Simulation summary

With DFT-r2SCAN, we obtain for a (001)-oriented Ti3NiSi3 surface (C2/m, #12) (nonmagnetic calculation) a work function Φ of 4.20 eV.
Calculations on the point defect V_Rh⁰ in Ti6MoRh5 (Cmmm, #65) (at the Rh-rich extreme) with DFT-r2SCAN yield an E_form of 1.83 eV.
With revTPSS, we obtain for La2Ni3Zn (Fmmm) a density ρ of 7.43 g/cm³ and a total density of states (TDOS) at E_F of 0.78 per eV per atom.
With r2SCAN+rVV10, we obtain for In7AlSb8 (F-43m, #216) a shear elastic modulus of 23 GPa and a modulus of elasticity in tension of 60 GPa.
With RPBE, we obtain for the (001) surface of LaNi2In (Pmma) a DFT (RPBE) adsorption energy for H* of -0.17 eV, a RPBE-calculated adsorption energy E_ads for OH of -1.06 eV and a DFT-RPBE adsorption energy of atomic hydrogen minus that of OH of 0.89 eV.
Calculations on the point defect Sr_Y in CaY2O4 (Fd-3m, #227) with r2SCAN, against HSE06's band edges yield an acceptor energy level E_A measured from the top of the valence band of 1.15 eV and an ionisation energy of the defect's deepest level with respect to the closer band edge of 1.15 eV.
With DFT-r2SCAN, we obtain for Pm2InTe (Cmcm, #63) (remark: 4f moments left out) a total magnetic moment per atom of 0.00 μB per atom.
With r2SCAN+rVV10, we obtain for a (001)-oriented CaBi2O4 surface (C2/m, #12) a VBM depth below vacuum of 5.83 eV.
Calculations on barium orthotitanate (I4/mmm, #139) with DFT-r2SCAN yield a total magnetic moment per atom of 0.00 μB per atom.
Calculations on Ga2SeS2 (I4_1md, #109) with G0W0 with spin-orbit coupling yield a computed band gap of 3.98 eV.
Calculations on Li3In(PO4)2 (C2/m) with DFT-r2SCAN yield a heat of formation of -2.43 eV/atom.
Calculations on MgSiAsP (I2_12_12_1, #24) with r2SCAN+rVV10 yield a density ρ of 3.01 g/cm³, an E_hull (compound itself excluded from the hull) of 4 meV atom⁻¹ and a cohesive energy per atom of 3.77 eV/atom.
With a fit to the RPA's screening (on r2SCAN's bands), we obtain for palmierite-type Ba3Nb2O8 a range-separation parameter of the model dielectric function of 1.36 Å⁻¹.
Calculations on the (010) surface of GdMoO5 (P21/c) with DFT-r2SCAN yield a VBM depth below vacuum of 7.41 eV.
With DFT-r2SCAN, we obtain for a single cobalt impurity atom in V15CoC8 (Cm, #8) a dopant solution energy of 1.44 eV, a dopant solution energy at the solubility limit of 1.47 eV, a volume change per dopant atom of -2.3 Å^3 and a solute-vacancy binding energy of 0.88 eV.
Calculations on CaMg2As2 (P-3m1, #164) (start: r²SCAN) with GW (G0W0@r2SCAN) yield a computed band gap of 2.39 eV.
With derived from HSE06, and from the study of self-trapping (r2SCAN+rVV10, with the carrier's self-interaction removed), with any spin-orbit correction, we obtain for Bi2O2(SO3) (Pc, #7) a computed band gap (including any spin-orbit correction) minus the self-trapped electron level depth of 0.93 eV.
Calculations on Ca5Rh14B10 (Fmmm, #69) with DFT-r2SCAN yield a volume per atom of 13.2 Å3/atom.
With DFT-r2SCAN, we obtain for the (31-1) surface of Sc5O7 (C2/m) a work function Φ of 1.36 eV.
Calculations on the point defect F_i in Hf2ON2 (P1, #1) with the study of a defect (r2SCAN, against HSE06's band edges) yield a defect formation energy (DFE) with E_F at the center of the band gap, under defect-favoring growth conditions of 0.98 eV and an energy to form the interstitial from its elemental reservoir at a mid-gap Fermi level of -3.53 eV.
With DFT-HSE06, we obtain for Mg2V4O9 (C2/c, #15) a computed lowest direct bandgap of 1.11 eV.
With r2SCAN+rVV10, we obtain for a (10-10)-oriented NiAgSn2 surface (P-3m1, #164) (nonmagnetic calculation) a work function Φ of 4.44 eV.
Calculations on Ti6NiC4 (Cmcm, #63) with DFT-r2SCAN yield a Wulff shape elongation of 1.12, a flatness of the crystal's equilibrium form of 1, a Wulff area fraction of the main facet family of 39 %, a mean surface energy of the equilibrium morphology of 2.225 J/m2, a formation energy at a particle size of 5 nm of -0.632 eV/atom and a sphericity (Wulff construction) of 0.88.
Calculations on β-strontium cyanamide with r2SCAN+rVV10 yield a bulk modulus K of 65 GPa.